Calculated properties

| Crystal | Space group | System | Functional | Remark | Result |
|---|---|---|---|---|---|
| gas-phase EI fragmentation pathway PO2I + e⁻ → POI + O⁺ + 2e⁻ | - | - | B2GP-PLYP-D3(BJ)//ωB97X-D3(BJ) | not checked against measurements | 0 K thermochemical limit for the reaction 18.61 eV |
| low-density a-InGaZnO4 model with ρ = 5.53 g·cm⁻³ | - | In atom (bonded to 6 O at 2.13 to 2.55 Å), defect-free quenched configuration #1 | r2SCAN | such values missed their lab check, which had only other elements; a learned potential made the glass; the sign means little, as η is near 1 | ¹¹⁵In nuclear quadrupole coupling constant (C_Q) 163 MHz; electric field gradient asymmetry parameter 0.90 |
| the gas-phase dissociation In(NH2)2 → In(NH2) + NH2 | - | - | CCSD(T)//ωB97X-D3(BJ) | not checked against measurements | bond dissociation energy (BDE) at 0 K 1.16 eV |
| hexagonal GaAs | P63mc | cubic stacking inclusion, four layers thick, on (0001), both interfaces combined, period 59 Å | TASK on r2SCAN geometries | not checked against measurements; a shift away from the gap comes only from the repetition | computed bandgap narrowing 0.006 eV; ΔE_VBM (E_VBM minus that of the perfect crystal) -0.011 eV; conduction band offset relative to the perfect crystal (positive upward) -0.016 eV |
| the gas-phase dissociative electron attachment e⁻ + iPr-fmd → (CH3)2CHNCHNC(CH3)2 + H⁻ | - | parent molecule: the neutral radical of the N,N'-diisopropylformamidinato ligand | r2SCAN-D4//ωB97X-D3(BJ) | not checked against measurements | 0 K thermochemical limit for the reaction 0.89 eV |
| hydroxylated α-Al2O3(0001), with 15.3 bridging OH per nm² | - | surface O atom (bonded to H and 2 Al, and to Ti of the adsorbate; donating 2 H bonds to O; level with the adsorbate-free surface's top heavy atom; O-Al 1.86 to 2.02 Å, O-adsorbate Ti 2.20 Å) beside the adsorbed product of the step O-H* + TiCl4 → O-TiCl3* + HCl, coverage 0.73 per nm² | HSE06 ΔSCF on r2SCAN+rVV10 geometries | its lab check passed, but had no case like this; the product may have lower forms | O 1s XPS binding energy referred to the vacuum level of the surface before adsorption and calibrated to a single measured peak 535.81 eV; binding energy offset of the oxygen 1s photoemission peak from the substrate's own peak 1.66 eV |
| first-order saddle point on the gas-phase ligand-exchange pathway from TiF4 + Al(CH3)3 to Ti(CH3)F3 + Al(CH3)2F | - | step 2 of the 2-step singlet mechanism | ωB97X-D3(BJ) | - | imaginary frequency ν‡ (absolute value) 61 1/cm; total Hirshfeld charge of the reactant 1 fragment -0.27 e |
| CH3C(CH2)NH2 adsorption on Ni-terminated δ-Ni2Si(100), axes ordered b < a < c | - | - | optB88-vdW//rev-vdW-DF2 | the same calculation in rev-vdW-DF2 missed its lab check | surface binding energy of the adsorbate, Eb (negative if bound) -1.86 eV; formation energy relative to CH4(g), NH3(g) and H2(g) 1.36 eV |
| NbRhSi | Pnma | r2SCAN structure, axes b < a < c | HSE06 + Boltzmann transport with a constant relaxation time | the same calculation in r2SCAN missed its lab check on Hall coefficients for a constant mean free path; the mean Hall coefficient's sign depends on the scattering that is assumed | ordinary Hall coefficient for B ∥ a and ωcτ ≪ 1 at 295 K (RH < 0 for electrons) -7.81 ×10⁻¹⁰ m³/C; weak-field ordinary Hall coefficient at 295 K with the magnetic field along the b axis -2.44 ×10⁻¹⁰ m³/C; low-field ordinary Hall coefficient RH at 295 K for B ∥ c -24.4 ×10⁻¹⁰ m³/C; low-field ordinary Hall constant at 295 K, averaged over field directions (positive if hole-like) -11.6 ×10⁻¹⁰ m³/C |
| HfSiO4 | I41/amd | vacancy of Hf, net spin 0 μB at charge 0 and 1 μB at charge -1 | DD-r2SCAN | a lower electronic state was found; one charge is never the lowest (negative U); the carrier changes its orbital on the way; one vibration describes it poorly; such barriers missed their lab check, and real ones can be far lower | Marcus barrier height for electron trapping at the defect with charge 0 0.24 eV; classical hole trapping barrier from configuration-coordinate potential energy curves, defect charge -1 before capture 0.38 eV; ΔEb for h⁺ capture (Marcus), initial charge state -1 0.19 eV |
| COOH(ads) → CO(ads) + OH(ads) on Si-terminated t-WSi2(112) | - | - | optB88-vdW//rev-vdW-DF2 | not checked against measurements | energy of reaction with all species adsorbed separately -0.88 eV |
| a-In-Zn-O (cation ratio In:Zn = 1:3) | - | O atom (bonded to 1 In and 3 Zn; 3.23 Å from the defect) at an O vacancy (charge 0; the missing O was bonded to 1 In and 3 Zn; nearest metals Zn at 1.7 Å, In at 1.9 Å, Zn at 2.1 Å, Zn at 2.4 Å and Zn at 3.2 Å) | r2SCAN | not checked against measurements; a learned potential made the glass; it may ionize in a larger cell; with the core hole its sign may differ | O 1s binding energy shift in the initial-state approximation, relative to the O mean in the pristine film -0.05 eV; initial-state oxygen 1s core-electron binding energy minus that of the same atom without the defect 0.17 eV |
| F on N's site in a stack of amorphous HfO2 between TiN(001) electrodes with 5.2 more O per nm² | - | in the electrode's outer plane at interface 1, at a site bonded to 1 Hf + 5 Ti, 8.6×10¹³ per cm² | PBEsol | one site in one model; includes another atom's leaving its site | QTAIM atomic charge of F -0.81 e |
| the gas-phase ligand exchange MoOCl3 + AlH(CH3)2 → MoH(O)Cl2 + Al(CH3)2Cl | - | - | ωB97M-V//ωB97X-D3(BJ) | not checked against measurements | ΔH_rxn at 298 K -91.6 kJ/mol; Gibbs free energy of reaction at 100 °C and 1 bar -91.4 kJ/mol; Gibbs free energy of reaction at 200 °C and 1 bar -91.8 kJ/mol; Gibbs free energy of reaction at 300 °C and 1 bar -92.2 kJ/mol; Gibbs free energy of reaction at 400 °C and 1 bar -92.6 kJ/mol |
| AlN(10-10) fully covered with Al-NH2 and N-H groups (one NH2 per top Al, one H per top N) | - | C atom (in CH5AlN; bonded to 3 H and Al) of the adsorbed product of the step N-AlMe2* + NH3 → N-AlMe(NH2)* + CH4 (earlier: AlMe3 monomer binds at N-H and loses Me as CH4), areal coverage of 1.08 per square nanometer | PBEsol ΔSCF on r2SCAN+rVV10 geometries | its lab check passed, but had no case like this; the product may have lower forms | C 1s XPS binding energy referred to the vacuum level of the surface before adsorption and calibrated to a single measured peak 287.88 eV |
| amorphous In-Ga-Zn-O (In:Ga:Zn = 1:3:6) | - | O atom (bonded to 2 In and 2 Zn at 1.96 to 2.27 Å), defect-free quenched configuration #3 | LAK on r2SCAN geometries | such values missed their lab check; a learned potential made the glass; the sign means little, as η is near 1 | ¹⁷O quadrupolar coupling constant C_Q 2.06 MHz |
| bixbyite In2O3 | - | Fe substitutional on In, charge 0, spin 5/2, on the In site with 6 O at a mean 2.19 Å, about C2 symmetry, nucleus: In with 6 O at 2.13 to 2.24 Å, 3.82 Å from the atom with the most spin, mean of 2 alike | DD-PBE0 on HSE06 geometries | the isotropic part lacks core polarization | A_iso(¹¹⁵In) 2.09 MHz; axial hyperfine parameter b for indium-115 (with A∥ = a + 2b) 0.67 MHz |
| an O vacancy with added H near the interface of HfO2 on Si(001) | - | 0.3 Å into the amorphous HfO2 from interface 1, the upper (001) face of Si against HfO2 | HSE06 | one site in one model; the defect moves or rebonds away from this site; a nearby site is lower; the passivant doesn't stay bonded at the defect; includes a wider rearrangement of the stack; not checked against measurements | binding energy (positive if bound) relative to interstitial H 6.9 Å into the amorphous HfO2 (Fermi level at the VBM of Si) 1.80 eV; binding energy (positive if bound) relative to interstitial H 6.9 Å into the amorphous HfO2 (Fermi level at mid-gap of Si) 0.67 eV |
| a-Ga-Zn-O (cation ratio Ga:Zn = 1:1) | - | Zn atom (neighbours O at 1.88, 1.90, 2.05 and 2.23 Å; nearest metal Zn at 3.01 Å; 3.4 Å from the defect) at an O vacancy holding one H (charge 0; as H on metal; the missing O was bonded to 2 Ga and 1 Zn; nearest metals Zn at 1.8 Å, Ga at 1.9 Å, Zn at 2.5 Å, Ga at 2.8 Å and Ga at 3.3 Å) | r2SCAN | not checked against measurements; a learned potential made the glass; the isotropic part lacks core polarization; this form is never the stable one in HSE06 | Fermi contact term a_iso for ⁶⁷Zn 10.9 MHz; ⁶⁷Zn hyperfine principal value (smallest in magnitude) 10.1 MHz; ⁶⁷Zn HFC tensor principal value of intermediate magnitude 10.6 MHz; principal ⁶⁷Zn hyperfine coupling constant of largest magnitude 11.9 MHz |
| wurtzite Al0.67Sc0.33N with Y on 8.33% of the cation sites | - | (0001) film at -1% biaxial strain, one quasi-random Al28Sc16Y4N48 cell, lowest unconstrained path found for polarization reversal in 48 formula units | HSE06 on r2SCAN+rVV10 geometries | not checked against measurements | ferroelectric switching barrier 65.8 meV per formula unit |
| Pca2₁ HfO2 with 12.5% Al on cation sites and compensating vacancies on 3.12% of O sites, dopants filling adjacent cation planes perpendicular to the b axis in turn | - | fully relaxed Hf28Al4O62 supercell | r2SCAN+rVV10 | - | mean BEC of Al 3.29 e; mean BEC of Hf 5.11 e; mean BEC of O -2.52 e |
| splitting of adsorbed SiCl2CH3 into adsorbed SiClCH3 and one chlorine adatom on the silicon-terminated (210) face of TiSi (axis lengths b < c < a) | - | - | r2SCAN+rVV10//rev-vdW-DF2 | not checked against measurements | energy of reaction with all species adsorbed separately 0.02 eV |
| gaseous Nb(NtBu)(NEt2)2⁻ | - | singlet, anion of: (tert-butylimido)bis(diethylamido)niobium | ωB97X-D3(BJ) | - | minimum center–ligand bond length r(Nb–N) 1.777 Å; longest center-to-ligand Nb–N distance 2.034 Å; smallest nitrogen–niobium–nitrogen angle 113 °; widest angle at niobium between two Nb–N bonds 128 ° |
| reaction Ni(iPr-dad)* → Ni(CH3CH(CH3)NCHCHNC(CH3)CH3)* + H* on Al/Ni-terminated NiAl(110) | - | iPr-dad: 1,4-diisopropyl-1,4-diazabutadiene | r2SCAN+rVV10//rev-vdW-DF2 | this method puts whole depositions too far uphill | energy of reaction with all species adsorbed separately 0.03 eV |